First-principles data

PbGeTe3 (P-31m) / DFT-LDA / volume: 30.7 Å³ per atom
MoSi$_{4}$C$_{5}$ (P3m1, #156) / MACE-MPA-0 (machine-learned potential) / formation energy: -0.10 eV per atom